First-principles data

Within r2SCAN+rVV10, In4 adsorbed on single-layer 1T-PtSe2 (minimum-energy piled-up or vertical arrangement) is found to have a minimum In–In distance within the cluster of 3.04 angstrom, a closest contact with a surface Se atom of 2.98 angstrom, an overall charge state of the cluster from Bader charge analysis of 1.24 e, a μ_spin(cluster), Hirshfeld of 1.2 Bohr magnetons and a cluster–substrate binding energy excluding the relaxation of the detached cluster (positive = bound) of 2.63 eV.